Computed values

Q: What does r²SCAN give for full-Heusler Ru2MnSn(1 1 0) surface (Ru2MnSn termination above Ru2MnSn)?
A: The outward relaxation of surface Ru atoms relative to the slab center is -0.14 angstrom, the outward relaxation of surface Sn atoms relative to the slab center is 0.19 angstrom and the outward relaxation of surface Mn atoms relative to the slab center is -0.04 angstrom.

Task: estimate the r²SCAN result for double perovskite NaLa2OsO6(1 1 -3) surface (O termination above 2 O).
Answer: outward relaxation of surface O atoms relative to the slab center -0.19 angstrom

Q: What does r²SCAN give for KCaBe2(BO3)2F(11-20) surface (#163) (O termination above O and O)?
A: The outward relaxation of surface O atoms relative to the slab center is -0.43 angstrom.

Task: estimate the r²SCAN result for the (10-10) surface of MnAl2Si (P63/mmc) (ending in half a plane of Si over MnAl2).
Answer: outward relaxation of surface Si atoms relative to the slab center 0.02 angstrom